Within PW91, Pb$_{3}$CGe$_{2}$ (space group P3m1, no. 156) is found to have a ΔE$_{f}$ of 0.77 eV/atom.

AlCuO$_{2}$ (space group P3m1, no. 156) was studied in LAK (remark: doubtful: it includes the strain energy of another functional's geometry), where its ΔE$_{f}$ equals -1.90 eV/atom.